First-principles data

non-crystalline In-Zn oxide of metal composition In:Zn = 2:1, O atom (bonded to 4 In; 2.85 Å from the defect) at an O vacancy holding two H (charge 0; as two H on metals; the missing O was bonded to 3 In and 1 Zn; nearest metals In at 2.0 Å, In at 2.1 Å, In at 2.4 Å, Zn at 2.7 Å and In at 3.3 Å)
functional: LAK on r2SCAN geometries
remark: such values missed their lab check; a learned potential made the glass
¹⁷O C_Q: 3.30 MHz